{"formula": "electron-induced ion-pair dissociation of gaseous Ni(C2H4)(CO) into CO⁺ and Ni(C2H4)⁻", "xc": "CCSD(T)//ωB97X-D3(BJ)", "remark": "not checked against measurements; some of this molecule's thresholds have a large triples correction", "thermochemical reaction threshold ΔE(0 K) [eV]": 15.76}
{"formula": "the gas-phase reaction Ga(OEt) → GaH + MeCHO", "xc": "transition-state theory on PBE0-D3(BJ)", "remark": "not checked against measurements; the saddle lies below the separated products", "log10[k∞(200 °C)/s⁻¹]": -4.6, "log10[k∞(300 °C)/s⁻¹]": -1.3, "log10[k∞(400 °C)/s⁻¹]": 1.1}
{"formula": "gas-phase reaction WOI4 → WI4 + O", "xc": "a collision-limit estimate on r2SCAN-D4//PBE0-D3(BJ) with Lindemann falloff", "remark": "not checked against measurements", "lg(k_upper / s⁻¹) at 300 °C, 100 Pa of N2": -34.0}
{"formula": "reaction Ir(cod)(Cp)* + O* → Ir(Cp)* + cyclo[CH(O)CH2CH2CHCHCH2CH2CH]* on Ir(111)", "case": "cod: 1,5-cyclooctadiene", "xc": "harmonic transition-state theory on optB88-vdW//rev-vdW-DF2", "remark": "the same calculation in rev-vdW-DF2 missed its lab check on barriers; the path may rise further; only an estimate, as no saddle converged", "log10 k_fwd (s⁻¹ per site, unit coverages) at 200 °C": 11.4, "log10 k_fwd (s⁻¹ per site, unit coverages) at 300 °C": 11.7, "log10 k_fwd (s⁻¹ per site, unit coverages) at 400 °C": 11.8, "common logarithm of the rate constant of the back reaction in s⁻¹ per site, at 300 °C and unit coverages": -3.3}
{"formula": "hexagonal WAl5(10-12) surface", "sg": "No. 182", "case": "outer planes as cut: Al2/Al2/Al2/AlW at depths of 0.0/0.5/1.0/1.5 Å", "xc": "RPBE//rev-vdW-DF2", "remark": "not checked against measurements", "surface formation energy (at mid-range chemical potentials) [J m-2]": 1.48}
{"formula": "InP (F-43m) with Sn replacing 3.7% of the In atoms (7.3×10²⁰ cm⁻³)", "case": "non-SOC calculation, ordered array of charge-neutral dopants, undoped r2SCAN+rVV10 cell parameters", "xc": "TASK on r2SCAN geometries", "remark": "not checked against measurements; its carriers are neither clearly free nor bound", "conduction band velocity normalized to the undoped band's at the level one electron per dopant would reach (corrected for the dopant array's band folding)": 1.01, "conduction-band spectral weight after unfolding, at the energy one electron per impurity atom would reach [%]": 94, "Sn character of the CB (at EF for 1 e⁻ per dopant) [%]": 8.4, "projected weight of the undoped conduction band on the atom to be replaced, at the level one electron per dopant would reach [%]": 2.1}
{"formula": "missing O atom near the interface of amorphous Al2O3 with amorphous SiO2", "case": "site in the amorphous Al2O3 film, 0.5 Å off interface 2, CN = 3 (Al)", "xc": "TASK", "remark": "one site in one model; a metastable level in HSE06; includes a wider rearrangement of the stack; not converged with the cell's size; a lower structure may be missing; the same calculation in HSE06 missed its lab check", "ε(+2/+1) − E_VBM, a-Al2O3 [eV]": 3.82}
{"formula": "tetragonal Al3Zr", "sg": "No. 139", "case": "Al on Zr's site paired with one Zr vacancy, D0_23 structure", "xc": "RPBE", "remark": "the same calculation in r2SCAN missed its lab check on diffusion in compounds; a lower path may exist", "migration barrier in the basal plane [eV]": 3.11, "Ea for diffusion in the a–b plane, formation energy included, stoichiometric material at 300 °C [eV]": 6.29, "c-axis migration barrier [eV]": 4.61, "activation energy for diffusion along c (formation + migration), stoichiometric crystal at 300 °C [eV]": 7.78}
{"formula": "In in place of one Mo atom 0.7 Å below the stepped Mo(321) surface", "xc": "rev-vdW-DF2", "remark": "run without spin, though it may be magnetic", "In height above the topmost atoms of the clean surface [angstrom]": -0.04, "shift of In from its lattice site [angstrom]": 0.73, "In–Mo nearest-neighbour distance [angstrom]": 2.84, "q_Bader(In) [e]": -0.03, "maximum host-atom displacement Δr_max [angstrom]": 0.13}
{"formula": "amorphous ternary oxide containing indium and zinc in a mole ratio of 1 to 2", "case": "O atom (bonded to 1 In and 3 Zn at 1.91 to 2.12 Å), undefected host, quenched structure no. 2", "xc": "r2SCAN with semicore states", "remark": "such values missed their lab check; a learned potential made the glass", "C_Q(¹⁷O) [MHz]": 2.24}
{"formula": "a-In–Ga–Zn–O with cation ratio In:Ga:Zn = 1:1:2", "case": "O atom (of a hydroxyl; neighbours Zn at 1.98 Å (which has 4 O), In at 2.19 Å (5 O), In at 2.53 Å (6 O); H at 0.970 Å; 0.97 Å from the defect) at interstitial H (charge +1; as a hydroxyl; nearest metals Zn at 2.3 Å, In at 2.6 Å, In at 2.8 Å, Ga at 2.8 Å and Zn at 3.3 Å)", "xc": "r2SCAN with half a core hole", "remark": "such values missed their lab check; a learned potential made the glass", "shift in the O K-edge absorption threshold with respect to the same atom without the defect [eV]": 2.48, "change in oxygen K-edge X-ray absorption centroid energy from that of the same atom without the defect [eV]": 1.41}
{"formula": "(10-10) slab in vacuum with 6 cation layers cleaved from bulk wurtzite GaN (space group P6_3mc)", "case": "2×1 surface unit cell, area 33 Å², HF adsorbed on both sides, 3 on each", "xc": "r2SCAN+rVV10", "remark": "not checked against measurements", "surface stress σs parallel to the 6.37 Å side of the cell (+ tensile, − compressive) [N/m]": -0.65, "surface stress ⊥ 6.37 Å cell edge (+ tensile, − compressive) [N/m]": -0.77, "shear surface stress along the 6.37 Å cell edge (absolute value) [N/m]": 0.09}
{"formula": "an isolated pair of neutral Fe and Sb atoms", "case": "lowest electronic state found, classical scattering by the repulsive part of the potential, Sb striking Fe at rest, by laboratory energy", "xc": "scalar-relativistic r2SCAN", "remark": "not checked against measurements", "nuclear contribution to the stopping cross section at 318 eV [eV Å²]": 610, "nuclear contribution to the stopping cross section at 954 eV [eV Å²]": 1150, "nuclear contribution to the stopping cross section at 3180 eV [eV Å²]": 2030, "nuclear contribution to the stopping cross section at 9541 eV [eV Å²]": 3230}
{"formula": "a vacancy of S beside a vacancy of S across the layer in free-standing monolayer GeS (puckered)", "xc": "rev-vdW-DF2", "remark": "depends on the cell's size; not checked against measurements", "q = 0 formation energy w.r.t. α-S [eV]": 3.58, "E_f (q = 0, Ge-rich) [eV]": 2.65, "E_f (q = 0, S-rich) [eV]": 3.58}
{"formula": "gaseous Cu(NH2)2", "case": "name: diamidocopper", "xc": "binary-encounter-Bethe (BEB) theory on Hartree-Fock orbitals with an ωB97M-V threshold", "remark": "not checked against measurements; its ionization threshold is unsure; Hartree-Fock's electronic state may differ from DFT's", "peak total electron-impact ionisation cross-section [Å²]": 8.38, "electron energy E_max at peak ionization cross section [eV]": 83}
{"formula": "4H-SiC", "case": "Ga-vacancy pair (Ga_Si–v_C), hexagonal Si site plus cubic (k) C site, M(q = +1) = 0 μ_B, M(q = 0) = 1 μ_B", "xc": "DD-r2SCAN + one-dimensional multiphonon theory with HSE06 coupling", "remark": "other routes probably dominate; such values missed their lab check badly, and real capture can be far faster", "σp (direct multiphonon, 300 K, q = 0) [cm²]": 1.3e-24}
{"formula": "diamond cubic Si", "case": "B-Ga pair (B_Si–Ga_Si), C3v-symmetric defect, net charge 0", "xc": "DFT (r2SCAN)", "remark": "the structure may be metastable in r2SCAN; the ground state's spin is unsure; the structure changed as it relaxed", "mean B–Si distance over 3 neighbors of the defect B atom in a 64-site cell with one k-point [angstrom]": 2.048, "net μ_spin [μ_B]": 0}
{"formula": "amorphous ternary oxide containing indium and zinc in a mole ratio of 1 to 1", "case": "O atom (bonded to 2 In and 2 Zn; 3.08 Å from the defect) at interstitial H (charge -1; as a hydroxyl; nearest metals In at 2.6 Å, In at 2.6 Å, Zn at 2.7 Å, In at 2.7 Å and In at 2.9 Å)", "xc": "DFT (r2SCAN)", "remark": "such values missed their lab check; a learned potential made the glass; it may ionize in a larger cell; metals trap two of the electrons, and in HSE06 such forms are almost never as stable as charge +1", "C_Q(¹⁷O) [MHz]": 4.13, "quadrupolar asymmetry parameter ηQ": 0.44}
{"formula": "gas-phase bond cleavage in MoO2H2⁻ yielding Mo(O)H2 + O⁻", "xc": "ωB97M-V//ωB97X-D3(BJ)", "remark": "not checked against measurements; unsure, as CCSD(T) disagrees", "ΔE of dissociation at 0 K [eV]": 7.26}
{"formula": "reaction Zr(N(CH3)2)* + H* → Zr* + HN(CH3)2* on Si-terminated ZrSi2(021) (axes c < a < b)", "xc": "harmonic transition-state theory on RPBE//rev-vdW-DF2", "log10 k_fwd (s⁻¹ per site, unit coverages) at 200 °C": -14.3, "log10 k_fwd (s⁻¹ per site, unit coverages) at 300 °C": -9.8, "log10 k_fwd (s⁻¹ per site, unit coverages) at 400 °C": -6.5, "common logarithm of the rate constant of the back reaction in s⁻¹ per site, at 300 °C and unit coverages": 4.4}
{"formula": "gaseous Sn(dmap)", "case": "name: (1-dimethylamino-2-propoxo)tin", "xc": "ωB97M-V//ωB97X-D3(BJ)", "remark": "not checked against measurements", "electron affinity (adiabatic, anion rearranged) [eV]": 0.28}
{"formula": "amorphous SiO2 surface bearing 4.1 OH groups per nm²", "case": "(1,3-cyclohexadiene)(p-cymene)ruthenium adsorbed on a full inhibitor layer of bis(dimethylamino)dimethylsilane (bound by SiMe2(NMe2)2 + H* → SiC4H12N* + C2H7N; 2.1 per nm²), less one molecule per cell,, 1.45 nm² supercell, gas pressure 10 Pa", "xc": "transition-state theory on rev-vdW-DF2//r2SCAN+rVV10", "remark": "not checked against measurements; one patch of a glass that a learned potential made; the reference layer relaxed to a lower form; the slab has a lower form; with estimated vibrations", "log₁₀ of the equilibrium fractional surface coverage of the undissociated molecule at 250 °C, reactions excluded": -7.7}
{"formula": "O2 adsorbate on Cu(111)", "xc": "optB88-vdW//rev-vdW-DF2", "remark": "the same calculation in rev-vdW-DF2 missed its lab check", "adsorption energy ΔE_ads (exothermic negative) [eV]": -1.06, "E_f (vs. H2O(g), H2(g)) [eV]": 3.71}
{"formula": "N-doped amorphous In-Ga-O (one N_O, In:Ga = 2:1)", "case": "O site, originally CN = 4 with r(O–In) = 2.08, 2.14, 2.15, 2.40 Å", "xc": "hybrid DFT (HSE06)", "remark": "a learned potential made the glass; not checked against measurements, and a related check on crystals missed; a single hole may be bound too weakly; one site in one model", "defect correlation energy U_eff [eV]": 0.58}